LAK on r2SCAN geometries gives GaN (P63mc) with Sn on 2.78% of the Ga sites (1.2×10²¹ cm⁻³) (periodic array of neutral dopants, at the undoped r2SCAN lattice, no spin-orbit coupling) (remark: the same calculation in HSE06 missed its lab check) a Fermi level relative to the valence band maximum of 3.789 eV, a blue shift of the absorption edge of 1.273 eV, an electron conductivity effective mass of 0.495 m_e and a Drude plasma frequency of 1.84 eV. r2SCAN gives vacancy-mediated gold diffusion in molybdenum disilicide (#139) (occupying the Si lattice site, associated with a missing Si atom) a QB(Au, TS) from Bader charge analysis of -1.02 e, a magnetic moment of Au at the transition state of 0.0 μ_B, a relaxation volume at the saddle point of 7.5 Å³, a minimum Au-Si distance at the transition state of 2.50 Å and a minimum Au-Mo distance at the transition state of 2.70 Å. r2SCAN+rVV10 predicts that a shorted capacitor of polar (Pca21) Hf0.5Zr0.5O2 (001) between Mo(110) electrodes (8 cation planes thick, ordered alloy, bcc Mo strained to fit the film, abrupt single-domain model, polarization counted from cubic fluorite, with 1/6 O added for each outermost cation at its top interface, polarized away from the top interface) (remark: the same calculation in HSE06 missed its lab check) has an electron Schottky barrier height with polarization pointing away from the interface of 1.46 eV, an electron injection barrier at the electrode to which the polarization points of 1.53 eV, a p-type SBH (polarization away from the interface) of 3.15 eV and a φBp at the interface where P points from the film into the electrode of 3.07 eV. ωB97M-V/SMD//B3LYP-D4 gives the aqueous cleavage of the Si-O bond of SiF2-O in the ring SiF2O(SiH2O)3 (a cluster model of SiO2) by HF2⁻ (associative attack at 1 molar etchant, with 3 more water molecules included explicitly) (remark: this method missed its lab check) a ΔGRC relative to isolated reactants (T = 25 °C) of 13.5 kJ mol⁻¹, a Gibbs free energy of the first transition state (Si-F bond formation) relative to the separated reactants at 25 °C of 21.6 kJ mol⁻¹, a free energy of intermediate 1 (adduct) at 25 °C with respect to the separated reactants of -9.6 kJ mol⁻¹, a ΔG(TS2) vs. separated reactants (Si–F formation, 2 H transfers, 25 °C) of 14.5 kJ mol⁻¹, a relative free energy at 25 °C of the adduct formed as the second intermediate, with the sum of the isolated reactants set to zero of -7.8 kJ mol⁻¹ and a Gibbs energy of the third reaction intermediate (adduct) minus the summed Gibbs energies of the individual reactants at 25 °C of -14.6 kJ mol⁻¹.